FeMgCl₄ (Fdd2, orthorhombic) by r2SCAN+U -> density 2.86 g/cm³, energy above competing phases 27 meV/atom
KLu(SO4)2 (C2) by r²SCAN -> volume 13.8 Å³/atom
BaSiB2O6 (P1) by r²SCAN -> formation energy -2.92 eV/atom
N₂SeS₂O₂ (P2₁, monoclinic) by r2SCAN+D4 -> magnetic moment 0.00 μB/atom